| Crystal | Space group | System | Method | Remark | Result |
|---|---|---|---|---|---|
| ferroelectric orthorhombic HfO₂ | - | Ti dopant on a Hf site complexed with a Sr dopant on a Hf site | PBE0 | the host may rearrange around Sr_Hf–Ti_Hf(+2); the host may rearrange around Sr_Hf–Ti_Hf(+1) | (+/2+) double donor level above the valence band 0.89 eV |
| Ba₃As₁₄ | P2₁/c, No. 14 | O dopant on an As site, 4e site (0.39, 0.56, 0.82) | DD-RSH-CAM | further charges may be stable | (-/+) transition level above the valence band 0.97 eV; (-/+) transition level below the conduction band 0.85 eV |